Formula, System, Theory, Result
the second transition state in the aqueous oxidation of the Si-H bond of SiH(GeH3)2-H (a cluster model of SiGe) by H2O2 with F⁻, "3 further explicit waters, etchant at 1 mol/L, its parts already together, multistep oxidation; at this point: H-O forms, Si-H breaks, O-O breaks and H transfer", B3LYP-D4/C-PCM, silicon–hydrogen separation along the bond to the leaving group 1.561 Å; absolute value of the imaginary frequency 689 cm⁻¹
the gas-phase oxidative addition Ir(hfac)(CO)2 + SiH4 → IrH(SiH3)(hfac)(CO)2, hfac: hexafluoroacetylacetonate, ωB97X-D3(BJ), interatomic distance of the former Si–H bond in the product 2.65 Å; product Mayer bond order for the broken silicon–hydrogen bond 0.07; length of the newly formed Ir–Si bond in the product 2.36 Å; Mayer bond index for the Ir-Si bond formed in the product 0.94; length of the newly formed Ir–H bond in the product 1.61 Å; Mayer bond index for the Ir-H bond formed in the product 0.82
transition state in the aqueous cleavage of the Si-H bond of Si(GeH3)3-H (a cluster model of SiGe) by water (helped by H3PO4), "3 further explicit waters, etchant at 1 mol/L, direct path with no adduct; at this point: Si-O forms, Si-H breaks and 4 H transfers", B3LYP-D4/C-PCM, silicon–hydrogen separation along the bond to the leaving group 1.749 Å; absolute value of the imaginary frequency 839 cm⁻¹; incipient Si–O bond length 2.025 Å; angle between the incoming and leaving groups at the reaction center 177 deg
the first transition state in the aqueous cleavage of the Si-H bond of Si-H on the dimer of a nine-atom cage cut from Si(100) and capped with H (a cluster model of silicon) by water (helped by NH3), "3 further explicit waters, etchant at 1 mol/L, associative path; at this point: Si-O forms and H transfer", B3LYP-D4/C-PCM, silicon–hydrogen separation along the bond to the leaving group 1.484 Å; absolute value of the imaginary frequency 133 cm⁻¹; incipient Si–O bond length 2.258 Å; angle between the incoming and leaving groups at the reaction center 79 deg